Simulation summary

CdAlBS4 in I-4 was studied in r2SCAN+rVV10, where its K_0 equals 63 GPa.

Hf3TaN2 in Cmcm was studied in r2SCAN, where its formation energy from the elements equals -1.24 eV/atom.

Within r2SCAN, intermetallic Li2CuAl in F-43m, #216 is found to have a shear modulus of elasticity of 36.9 GPa and an elastic modulus of 91.3 GPa.

The (-111) facet of N2H8ThW6S20Br14 in P-1, #2 was studied in band alignment (HSE06, as a correction to r2SCAN+rVV10) (remark: about 0.7 eV less on a face of like energy), where its height of the HSE06 conduction band edge above the water reduction level at pH 7 equals 1.16 eV.

HfGa2Al in P-3m1 was studied in r2SCAN, where its magnetic moment per atom equals 0.00 Bohr magnetons per atom.

Fe4SnSb (iron tin antimonide) in P-62m, #189 was studied in r2SCAN, where its magnetic moment per atom equals 1.73 Bohr magnetons per atom.

Be2GeSiAs4 in P222_1, #17 was studied in r2SCAN+rVV10, where its crystallographic density D_x equals 4.53 g/cm^3, its signed distance to the hull of all other phases (positive above) equals 1 meV/atom and its E_coh equals 3.88 eV/atom.

intermetallic V5Mn4Fe2 in P4/mmm, #123 was studied in r2SCAN, where its shear modulus of elasticity equals 94 GPa and its elastic modulus equals 218 GPa.